Relaxed structures from a DFT study of a free-standing (101) film of 6 cation layers cut from rutile (P42/mnm) GeO2; in-plane lattice relaxed, with areas as cut, bare

They can include metastable forms, forms that only their symmetry keeps from distorting, and reference structures, such as a clean host or a free molecule. Many lattices were held, and may come from another functional. Learned potentials proposed many of the starting structures, and made any amorphous part.

A film (12 Ge and 24 O atoms), relaxed in r2SCAN+rVV10 with the lattice free:
36
Lattice="4.3592 -0.0001 0 -0.0001 5.1933 0 0 0 27.7" pbc="T T F"
O 3.555 1.067 6.983
O 2.957 3.664 6.983
Ge 4.123 2.531 7.818
Ge 2.391 5.128 7.818
O 1.337 1.42 8.456
O 0.817 4.017 8.456
O 3.022 0.005 9.53
O 3.49 2.602 9.529
Ge 2.124 1.508 10.201
Ge 0.029 4.105 10.2
O 0.831 0.408 10.951
O 1.322 3.005 10.951
O 2.997 1.565 11.897
O 3.515 4.162 11.897
Ge 4.331 0.467 12.641
Ge 2.182 3.064 12.641
O 0.828 1.965 13.37
O 1.325 4.562 13.37
O 3.505 0.533 14.33
O 3.008 3.13 14.33
Ge 0.002 2.031 15.059
Ge 2.151 4.627 15.059
O 1.336 0.933 15.803
O 0.818 3.53 15.803
O 3.501 2.09 16.749
O 3.011 4.687 16.75
Ge 2.208 0.99 17.5
Ge 4.304 3.586 17.5
O 1.311 2.493 18.171
O 0.842 5.089 18.171
O 2.997 1.078 19.244
O 3.516 3.674 19.244
Ge 1.944 2.564 19.882
Ge 0.211 5.16 19.883
O 0.778 1.431 20.717
O 1.376 4.027 20.717
